Computed values

IrPtAl2 (P4/mmm) (+3% biaxial strain in the (001) plane) was studied in DFT-PBE, where its (001) out-of-plane strain equals -4.650 %.